DFT results

MnO in #12; GGA-PBE; density of electronic states g(E) within roughly 0.2 eV on either side of the Fermi level 0.558 states/eV per atom; spin polarisation in the vicinity of the Fermi level 8.94 %; maximum local spin moment 3.576 Bohr magnetons; vs measured: MnO (Fm-3m): ordered moment = 4.79 μB (for Mn)